Simulation summary

Compound & Symmetry & Functional & Calculated bandgap energy [eV] \\
\hline
Ba2Tl2O5 & Ima2, orthorhombic & DFT-r2SCAN & 0.0 \\
Ir2Pd2CoNi3Si4 & Fmm2, orthorhombic & BLYP & 0.0 \\